Calculations on the band of the antisymmetric Si-O stretch of O bonded to two Si (one mode per cell) at the reacting site before the step O-SiMe3* + AlMe2(OiPr) → O-AlMe(OiPr)* + SiMe4 (earlier: SiMe3(NMe2) binds at O-H and loses NMe2 as HNMe2) on α-cristobalite SiO2(101) with 4.9 single silanols per nm² (1.6 nm² cell) with rev-vdW-DF2 (remark: such values missed their lab check in r2SCAN+rVV10) yield a harmonic vibrational frequency of 1042 1/cm. Calculations on the band of the C-H stretch of CH2 bonded to two C (the lower in wavenumber of 2 such; one mode per cell) at the reacting site after the step Ru(chd)(CO)3 → Ru(chd)(CO)2* + CO (chd = 1,3-cyclohexadiene) on (0001) surface of β-Si₃N₄ bearing 6.0 NH₂ and 6.0 NH per square nanometer (computational cell 1.5 nm² in area) with rev-vdW-DF2 (remark: such values missed their lab check in r2SCAN+rVV10; the product may have lower forms) yield a harmonic vibrational frequency of 2869 1/cm. With HSE06 at r²SCAN's lattice, we obtain for the Zn–F complex (Zn_Ga–Fᵢ) in wurtzite gallium(III) nitride (P6₃mc, hexagonal) (charge -1, Cs symmetry, local vibrational mode: the 2nd highest of 6, mostly of atoms other than the defect's F) (remark: may lie within the host's longitudinal optical band) a harmonic frequency of 761 1/cm. Calculations on Hf on La's site next to interstitial H in hexagonal La2O3 (P-3m1) (charge 0, at a 4-fold site of O, Cs symmetry, local vibrational mode: the 2nd highest of 5) with RPBE at r²SCAN's lattice yield a harmonic wavenumber for a supercell of 70 lattice sites with single-k-point sampling of 923 1/cm. Calculations on the band of the in-plane vibration of H bonded to three Mo (mixed with the up-and-down vibration of H bonded to three Mo; the 3rd highest in wavenumber of 3 such; 2 modes per cell) at the reacting site before the step SiH2* → SiH* + H* (earlier: SiH4 dissociates at its bond to H, then the fragment gives H to the face) on clean Mo(110) (computational cell 1.1 nm² in area) with PBEsol (remark: such values missed their lab check in r2SCAN+rVV10) yield an intensity-weighted mean harmonic frequency of 796 1/cm. Calculations on the band of the Ti-Cl stretch of Cl bonded to Ti (mixed with the Ti-O stretch of OH bonded to Ga and Ti; the higher in wavenumber of 2 such; one mode per cell) at the reacting site after the step O-H* + TiCl4 → O-TiCl3* + HCl on amorphous InGaZnO₄ with 6.9 OH/nm² (computational cell 1.2 nm² in area) with r²SCAN+rVV10 (remark: such values missed their lab check in r2SCAN+rVV10; one small patch, and a learned potential made the glass; the product may have lower forms) yield a harmonic vibrational frequency of 419 1/cm and a harmonic wavenumber ν̃ of the deuterated analogue (D instead of H) of 410 1/cm. Calculations on the Mg–N complex (Mg_In–N_O) in bixbyite indium sesquioxide (Ia-3, cubic) (charge +2, C1 symmetry, local vibrational mode: the highest of 2, mainly a stretch of O-N) with PBEsol at r²SCAN's lattice (remark: its lab check passed, but had no case like this) yield a harmonic frequency of 1386 1/cm. Calculations on the band of the rock of CH3 bonded to N (mixed with the bend of OH bonded to two Al; antisymmetric N-C stretch of CH3 bonded to N; the 2nd highest in wavenumber of 3 such; 2 modes per cell) at the reacting site after the step O-H* + SiMe2(NMe2)2 → O-SiMe2(NMe2)* + HNMe2 on hydroxylated (0001) surface of α-Al₂O₃ at a bridging OH coverage of 15.3 nm⁻² (computational cell 1.4 nm² in area) with rev-vdW-DF2 (remark: such values missed their lab check in r2SCAN+rVV10; the product may have lower forms) yield an intensity-weighted mean harmonic frequency of 1147 1/cm. With r2SCAN, we obtain for the Ge–N complex (Ge_Y–N_O) in bixbyite yttrium(III) oxide (charge +3, C1 symmetry, local vibrational mode: the 2nd highest of 2, mainly a stretch of Ge-N) (remark: its lab check passed, but had no case like this; may lie within the host's longitudinal optical band) a harmonic frequency of 638 1/cm and a harmonic wavenumber after ¹⁴N → ¹⁵N isotopic substitution at the defect N atom of 627 1/cm. With PBEsol, we obtain for the band of the bend of CH bonded to two C and W (the 5th highest in wavenumber of 7 such; one mode per cell) at the reacting site after the step aniline → NHPh* + H* (aniline dissociates at a bond to H) on clean W(110) (computational cell 1.1 nm² in area) (remark: such values missed their lab check in r2SCAN+rVV10; the product may have lower forms) a harmonic vibrational frequency of 785 1/cm. Calculations on N in an interstitial position (Nᵢ) in carbon (Fd-3m, cubic) (charge -1, C2v symmetry, local vibrational mode: the highest of 2, mainly a stretch of C-N) with r2SCAN yield a harmonic frequency of 1868 1/cm, a harmonic wavenumber after ¹⁴N → ¹⁵N isotopic substitution at the defect N atom of 1843 1/cm and a harmonic frequency with ¹³C replacing one ¹²C atom 1.27 Å from the defect's N of 1827 1/cm. With r²SCAN+rVV10, we obtain for the band of the C-C stretch of CH3 bonded to C (the lower in wavenumber of 2 such; one mode per cell) at the reacting site after the step AsH2C(CH3)3(g) → AsHC(CH3)3* + H* (at two bonded surface atoms (bare Al and bare As)) on clean AlAs(110) slab (computational cell 1.4 nm² in area) (remark: the product may have lower forms) a harmonic vibrational frequency of 822 1/cm and a harmonic wavenumber ν̃ of the deuterated analogue (D instead of H) of 713 1/cm. With r2SCAN, we obtain for the Al–Si complex (Al_Si–Si_Hf) in zircon-type hafnium orthosilicate (charge -2, C1 symmetry, local vibrational mode: the 2nd highest of 2, mainly a stretch of O-Al, in a phonon gap) (remark: its lab check passed, but had no case like this) a harmonic frequency of 825 1/cm and a harmonic vibrational frequency with ¹⁸O substituted for ¹⁶O at an O site 1.73 Å from the defect Al atom of 798 1/cm. Calculations on the band of the O-H stretch of weakly hydrogen-bonded OH bonded to two Hf (one mode per cell) at the reacting site before the step O-H* + (O)2HfCl2* → (O)3HfCl* + HCl (earlier: HfCl4 binds at O-H and loses Cl as HCl, then the grafted group loses Cl as HCl to another O-H; one surface proton had also moved) on hydroxylated monoclinic HfO₂(001) slab carrying 7.6 bridging OH groups per square nanometer (computational cell 1.1 nm² in area) with r²SCAN+rVV10 (remark: such values missed their lab check in r2SCAN+rVV10) yield a harmonic vibrational frequency of 3789 1/cm and a harmonic wavenumber ν̃ of the deuterated analogue (D instead of H) of 2759 1/cm. With rev-vdW-DF2, we obtain for the band of the rock of CH3 bonded to Si (mixed with the antisymmetric Si-C stretch of CH3 bonded to Si; the 2nd highest in wavenumber of 3 such; 2 modes per cell) at the reacting site before the step SiMe3* → SiMe2* + Me* (earlier: SiMe3(NMe2) dissociates at its bond to NMe2) on clean Ir(111) (computational cell 1.0 nm² in area) (remark: such values missed their lab check in r2SCAN+rVV10) an intensity-weighted mean harmonic frequency of 709 1/cm. With HSE06, we obtain for the N–vacancy complex (N_S–V_S) in 2H-molybdenum(IV) sulfide (2H polytype, at the measured lattice, charge 0, Cs but nearly C3v symmetry, local vibrational mode: the 3rd highest of 3) (remark: may lie within the host's longitudinal optical band) a harmonic frequency of 502 1/cm. With r2SCAN, we obtain for the Be–Ga complex (Be_Ga–Ga_Sb) in zinc-blende gallium(III) antimonide (F-43m, cubic) (charge -1, C3v symmetry, further mode above the host's phonon bands: the 2nd highest of 2, largest on a Ga with 3 Ga as neighbours) a harmonic frequency of 268 1/cm. With HSE06 at r²SCAN's lattice, we obtain for the Ca–Si complex (Ca_Al–Si_Al) in wurtzite aluminium nitride (P6₃mc, hexagonal) (charge 0, C1 symmetry, local vibrational mode: the only one, mainly a stretch of N-Si) (remark: may lie within the host's longitudinal optical band) a harmonic frequency of 928 1/cm. Calculations on the band of the Mg-N stretch of N bonded to two C and Mg (mixed with the skeletal bend at N bonded to two C and Mg; motion of the slab's own bonds; one mode per cell) at the reacting site after the step SiMe3(NMe2) → SiMe3* + NMe2* on bare MgO(100) (1.4 nm² cell) with HSE06-D3(BJ) (remark: such values missed their lab check in r2SCAN+rVV10; the product may have lower forms; less sure, as it couples to atoms that were held) yield a harmonic vibrational frequency of 436 1/cm. Calculations on the N–vacancy pair (N_Ge–V_Ge) in diamond-cubic germanium (Fd-3m, cubic) (at the measured lattice, charge -3, C3v symmetry, local vibrational mode: the only one, 2-fold degenerate) with RPBE yield a harmonic wavenumber for a supercell of 64 lattice sites with single-k-point sampling of 524 1/cm. With r²SCAN+rVV10, we obtain for a gain peak (mostly the O-H stretch of weakly hydrogen-bonded OH bonded to Ga) in the infrared difference spectrum (after less before, reacting groups only, field normal to the surface, 20 cm-1 line width) of the step O-H* + MoO2Cl2 → O-MoO2Cl* + HCl on GaAs(110) surface with each top-layer Ga capped by one OH and each top-layer As by one H (computational cell 1.4 nm² in area) (remark: the product may have lower forms) a harmonic vibrational frequency of 3709 1/cm. With PBEsol, we obtain for the band of the O-H stretch of weakly hydrogen-bonded OH bonded to three Zn (one mode per cell) at the reacting site after the step O-H* + SiMe3(NMe2) → O-SiMe3* + HNMe2 on hydroxylated wurtzite ZnO(0001), with 5.6 bridging OH per nm² (1.1 nm² cell) (remark: such values missed their lab check in r2SCAN+rVV10; the slab has an unscreened polarization field; the product may have lower forms) a harmonic vibrational frequency of 3676 1/cm. Calculations on the band of the O-H stretch of OH bonded to Si (3 modes per cell) at the reacting site after the step O-H* + SiMe3(NMe2) → O-SiMe3* + HNMe2 on Si(111) with a full monolayer of OH groups in on-top sites (computational cell 1.2 nm² in area) with r²SCAN+rVV10 (remark: an idealized termination; the product may have lower forms) yield an intensity-weighted mean harmonic frequency of 3756 1/cm, an anharmonic wavenumber estimated from a Morse potential of 3565 1/cm and a harmonic wavenumber ν̃ of the deuterated analogue (D instead of H) of 2735 1/cm. Calculations on the band of the rock of CH3 bonded to Si (mixed with the antisymmetric Si-C stretch of CH3 bonded to Si; the 2nd highest in wavenumber of 3 such; 2 modes per cell) at the reacting site after the step SiMe3(NMe2) → SiMe3* + NMe2* on bare InAs(110) (computational cell 1.6 nm² in area) with PBEsol (remark: the product may have lower forms) yield an intensity-weighted mean harmonic frequency of 731 1/cm. Calculations on the band of the antisymmetric C-H stretch of CH3 bonded to Si (6 modes per cell) at the reacting site after the step SiMe3(NMe2) → SiMe3* + NMe2* on clean Cu(110) (computational cell 1.1 nm² in area) with rev-vdW-DF2 (remark: such values missed their lab check in r2SCAN+rVV10; the product may have lower forms) yield an intensity-weighted mean harmonic frequency of 2989 1/cm. With PBEsol at r²SCAN's lattice, we obtain for the H–H complex (Hᵢ–Hᵢ) in zinc-blende indium(III) phosphide (charge 0, D2d symmetry, local vibrational mode: the 2nd highest of 3, mainly a rattling of the whole H2 molecule, 2-fold degenerate) a harmonic wavenumber for a supercell of 64 lattice sites with single-k-point sampling of 672 1/cm. With r2SCAN, we obtain for the vacancy–H complex (V_O–Hᵢ) in cubic scandium(III) oxide (charge 0, C1 symmetry, local vibrational mode: the highest of 2) (remark: the H fills the vacancy) a harmonic frequency of 1293 1/cm and an ω_harm (defect H → D) of 921 1/cm.